First-principles data

Q: What does PBEsol give for Sc-substituted Pbca Hf₀.₅Zr₀.₅O₂ (antipolar orthorhombic), Sc/(all cations) = 6.25%, compensating O vacancy site fraction = 1.56% (0% biaxial strain relative to the polar phase's (001) plane, lowest-energy orientation for this phase, one Hf₁₅Zr₁₅Sc₂O₆₃ SQS cell) (remark: not checked against measurements)?
A: The ΔE vs. polar Pca21 film is -9.8 meV per formula unit.

Q: What does PBE0-D3(BJ)/SMD//B3LYP-D4 give for the aqueous cleavage of the Si-N bond of Si(OH)3-N(SiH3)2 (a cluster model of silicon nitride) by water (helped by HF) (3 further explicit waters, etchant at 1 mol/L, associative path) (remark: this method missed its lab check; ωB97M-V's Si-N barriers are far below those from measured etch rates)?
A: The ΔG‡ at 25 °C (maximum rise in G from the reactants or any prior minimum) is 84.8 kJ/mol and the log10 of the Eyring rate constant per bond (s⁻¹) at 25 °C and 1 M etchant is -2.1.